Formula	Case	Functional	Remark	Result
α-quartz SiO₂	point defect Cuᵢ, at the global minimum of its migration energy profile	GGA-PBEsol	not checked against measurements	P_min (q = +1, EF at VBM), lowest principal value of the elastic dipole tensor Pij (P > 0 for expansion) 0.4 eV; intermediate principal value of the elastic dipole tensor (positive = expansive) for charge state +1, Fermi level at the VBM 0.8 eV; largest principal value of the elastic dipole tensor in charge state +1 with the Fermi level at the VBM (positive for lattice expansion) 2.7 eV
clean NiAl(110) surface	O atom (bonded to C; one of 2 alike) of intact adsorbed CoCp(CO)2, surface coverage 1.08 nm⁻²	r2SCAN ΔSCF on r2SCAN+rVV10 geometries	not checked against measurements	core-level O 1s binding-energy shift (relative to O bonded to C in gaseous CoCp(CO)2, after adding the adsorbate-free surface's work function) -2.93 eV; initial-state part of the O 1s shift (relative to O bonded to C in gaseous CoCp(CO)2, after adding the adsorbate-free surface's work function) -0.03 eV; final-state (screening) part of the O 1s shift (relative to O bonded to C in gaseous CoCp(CO)2, after adding the adsorbate-free surface's work function) -2.90 eV
first transition state in the aqueous cleavage of the Si-F bond of Si(OSiH3)2(OH)-F (a cluster model of fluorinated SiO2) by OH⁻	3 further explicit waters, etchant at 1 mol/L, associative path; at this point: Si-O forms and 2 H transfers	B3LYP-D4/C-PCM	-	d(Si–F) for the bond to the leaving group 1.665 angstrom; imaginary frequency (absolute value) 141 cm-1; internuclear distance of the nascent Si–O bond 2.251 angstrom; ∠(incoming group···central atom–leaving group) 178 deg
a-Al₂O₃ slab with 7.2 surface OH per nm²	reaction [C4H7O2]* + Mo(CO)6 → [C4H7O2]Mo(CO)5* + CO at a full inhibitor layer of butanoic acid (bound by nPrCOOH + OH* → C4H7O2* + H2O; 4.5 per nm²), less one molecule per cell,, 1.11 nm² surface unit cell, gas-phase pressure of 10 Pa	transition-state theory on optB88-vdW//r2SCAN+rVV10	not checked against measurements; an unconfirmed saddle; one patch of a glass that a learned potential made; the reference layer relaxed to a lower form; the slab has a lower form; with estimated vibrations	activation energy of the reaction from the adsorbed state, from the local Arrhenius slope at 250 °C 1.59 eV; log10(k/s⁻¹) from the adsorbed state at 250 °C -3.9; log10 kr (reverse reaction, kr in s⁻¹) at 250 °C 8.9; log10 of the reactive sticking coefficient at 250 °C -10.8
single K atom on free-standing monolayer 1H-WS₂ with a V_WS3 vacancy complex (one W and three neighbouring S, cut from the upper face)	binding site reached from above, in-plane periodic sheet, 77 atoms per cell excluding the adatom	r2SCAN+rVV10	-	absolute HOMO level on the vacuum scale, atom side -4.53 eV; E_LUMO vs. vacuum level on the side with the atom -4.19 eV
gas-phase DI process e⁻ + WF₃(NH₂) → 2e⁻ + WF₃⁺ + NH₂	-	B2GP-PLYP-D3(BJ)//ωB97X-D3(BJ)	not checked against measurements; a ground state's spin is unsure	thermochemical threshold Eth(0 K) 12.27 eV
breakdown of Al(CH₃)Br already adsorbed on molybdenum (110) into AlBr* and CH₃*	-	harmonic transition-state theory on r2SCAN+rVV10//rev-vdW-DF2	the same calculation in rev-vdW-DF2 missed its lab check on barriers; a bond is so stretched that an adsorbate may be little more than its pieces; the barrier may be far too high, as the path may not begin at the reactant's lowest pose; no saddle, as the path falls straight to the products	log10 of the forward rate constant in s⁻¹ at 200 °C 4.2; log10 of the forward rate constant in s⁻¹ at 300 °C 5.5; log10 of the forward rate constant in s⁻¹ at 400 °C 6.4
aqueous conversion of [B(C4H4O6)(OH)] (trigonal planar, singlet, ligand bound by 2 alcohol O, protonated at carboxyl O ×2) to [B(C4H4O6)(OH)(H2O)] (tetrahedral, singlet, ligand bound by 1 alcohol O and 1 carboxyl O, protonated at alcohol O and carboxyl O)	balanced by liquid water; ligand, in any protonation state: L-tartrate	r2SCAN-D4/SMD//B3LYP-D4 with no outer waters	not checked against measurements	standard free energy change ΔG° at 25 °C 3.7 kJ mol⁻¹
Cu segregated at the Σ7 (321)[1̄11] symmetric tilt grain boundary in fcc Al	solute replacing Al at 1.2 Å from the GB plane, coverage of 1 atom per 1.19 nm²	r2SCAN meta-GGA	this method missed its lab check	solute segregation energy, referenced to a substitutional site in bulk Al (negative values favour segregation) -0.15 eV
gas-phase dissociative electron attachment e⁻ + SiF(NHMe) → Si(NHMe) + F⁻	-	CCSD(T)//ωB97X-D3(BJ)	not checked against measurements	thermochemical threshold Eth(0 K) 2.97 eV
bare TiN(100) surface versus an amorphous SiO₂ surface with 4.1 OH per nm²	initial uptake of tricarbonyl(trimethylenemethane)ruthenium after the inhibitor acetylacetone (enol) (100 Pa; a full layer wherever it stays), at 10 Pa precursor	transition-state theory on rev-vdW-DF2//r2SCAN+rVV10 (no better than guessing on published processes)	this method missed its lab check on sticking probabilities; first steps on ideal surfaces, not a film's selectivity; one patch of a glass that a learned potential made; the limits are for a further step that takes 1 s or no time; the reference surface relaxed to a lower form; the slab has a lower form; this approach missed its lab check on selectivity; uptake on TiN(100) may be too low	lower limit of lg(r_TiN(100)/r_SiO₂) at 250 °C -29.3; lower limit of lg(r_TiN(100)/r_SiO₂) at 350 °C -24.7; log10(r_TiN(100)/r_SiO₂) upper bound (250 °C) -26.9; log10(r_TiN(100)/r_SiO₂) upper bound (350 °C) -20.7
zinc-blende SiGe	P_Ge–V_Si, an ordered alloy, charge 0, spin 1/2, about Cs symmetry, nucleus: Ge with 3 Si at 2.40 Å, with the most spin	DD-PBE0 on HSE06 geometries	the isotropic part lacks core polarization	isotropic ⁷³Ge hyperfine constant -147 MHz; b(⁷³Ge) (hyperfine tensor with A∥ = a + 2b) -17.9 MHz
Na interstitial in hydrogenated amorphous silicon carbonitride (a-SiCN:H, 39 at.% H)	Fermi level in the centre of the gap	PBEsol on r2SCAN geometries	not checked against measurements; the glass is a bond-switching model	ground-state charge state 1 e
O adatom on Si-terminated CoSi₂(111)	-	optB88-vdW//rev-vdW-DF2	the same calculation in rev-vdW-DF2 missed its lab check	energy of formation from H₂O(g) and H₂(g) -0.24 eV
the gas-phase dissociative electron attachment e⁻ + BCl(NH2) → BCl⁻ + NH2	-	r2SCAN-D4//ωB97X-D3(BJ)	not checked against measurements	thermochemical threshold Eth(0 K) 4.12 eV
gaseous TaCl5⁻	doublet, anion of: tantalum pentachloride	ωB97X-D3(BJ)	-	net Hirshfeld charge on the Ta atom 0.41 e; lowest net atomic charge on Cl from Hirshfeld population analysis -0.34 e; maximum Cl partial atomic charge (Hirshfeld) -0.22 e; integrated spin density on the Ta atom (Hirshfeld partitioning) 0.78; minimum Hirshfeld spin population on any Cl atom 0.00; maximum Hirshfeld Nα − Nβ on one Cl atom 0.07
adsorbed MoO₂(HBr)(NH₂)Br on β-phase Mo₂N(001) with a mixed Mo–N termination	-	RPBE//rev-vdW-DF2	the same calculation in rev-vdW-DF2 missed its lab check; some starts fell apart, so it may be short-lived	ΔE_form, energy zero set by solid Mo and HBr, NH₃, H₂O and H₂ gases -3.86 eV
fluorinated monoclinic ZrO2(-111), with 18.0 F per nm²	etch step *ZrF4 + HCl(g) → *ZrF4-Cl + H (on 1 O) (HCl splitting its H-Cl bond), at a site with one Zr that starts bonded to O at 1.97, O at 1.99, O at 2.24, F at 2.02, F at 2.07, F at 2.16 and F at 2.36 Å, 1.33 nm² cell	HSE06-D3(BJ)//r2SCAN+rVV10	the surface is metastable, as it has a lower form	computed initial thin-slab band gap including surface states 5.85 eV; energy of the highest occupied state of the initial slab, referenced to vacuum -10.49 eV; slab conduction band minimum (CBM) including surface states, relative to vacuum, before reaction -4.64 eV
gas-phase reaction SbCl2(NiPr2) → SbCl2 + NiPr2	-	PBE0-D3(BJ)	-	Sb-L bond length in the reactant (L = leaving ligand, bound through N) 1.980 angstrom; overall Wiberg-Mayer bond order between the leaving ligand and the rest of the complex 0.96; compliance-based force constant of the bond that breaks 327 N/m; atoms-in-molecules (AIM) charge on the leaving ligand in the reactant -0.44 e; electronic dissociation energy with fragments kept at their geometries in the reactant 257 kJ mol⁻¹
borophosphosilicate glass with three B and two P to 14 Si (modelled as Si28B6P4O75)	reaction P-O + H2O → P-OH + H-O of one molecule with one P-O bond, at one 1.56 Å bond picked as typical, with the attacked P bonded to 4 O, and the leaving O to 1 P and 1 Si at an angle of 151° to the bond	PBE0-D3(BJ) on r2SCAN+rVV10 geometries	barely checked against measurements; the glass is a bond-switching model; other bonds change too; probably about 0.2 eV too low, to judge by coupled cluster on molecules; the highest of 2 saddles; the H passes by way of another atom; a higher saddle may lie on the way	E(TS) − E(free molecule) − E(empty glass) 1.37 eV
Cl-exchanged Si(110):H (one H per top Si atom) with 9.6 H per nm² converted to Cl	1.25 nm^2 surface supercell	HSE06//r2SCAN+rVV10	r2SCAN+rVV10 missed its lab check on level shifts	E_VBM − E_vac for the upper half of the slab -6.36 eV; lowest unoccupied eigenvalue of the upper half of the slab, aligned to the vacuum level -4.79 eV
a-InGaO (In:Ga = 3:1)	O atom (neighbours Ga at 1.82 Å (which has 4 O), In at 2.10 Å (6 O), In at 2.21 Å (6 O); 2.4 Å from the defect) at interstitial H (charge -1; as H on metal; nearest metals In at 1.8 Å, In at 2.0 Å, Ga at 2.4 Å, In at 2.9 Å and In at 3.5 Å)	HSE06 ΔSCF on r2SCAN geometries	not checked against measurements; a learned potential made the glass; usually not the lowest form at this charge; includes a lasting rearrangement of the glass; without the cell's charged background, about 0.2 eV higher per unit of positive charge	O 1s core-level binding energy shift relative to the O average in the defect-free film -0.02 eV
Cr_Se in free-standing monolayer 2H-WSe₂	-	HSE06 hybrid DFT	a hybrid suits the metal reservoir poorly; not checked against measurements	formation energy when neutral (from bcc Cr and solid Se) 3.51 eV
gas-phase reaction TaH4 → TaH3 + H	-	ωB97M-V//PBE0-D3(BJ)	not checked against measurements; spin-orbit coupling is treated only roughly	bond strength as the dissociation enthalpy at T = 298 K 306.2 kJ mol⁻¹; G(products) − G(reactants) at 298 K and 1 bar 272 kJ mol⁻¹; G(products) − G(reactants) at 500 K and 1 bar 249 kJ mol⁻¹; G(products) − G(reactants) at 700 K and 1 bar 225 kJ mol⁻¹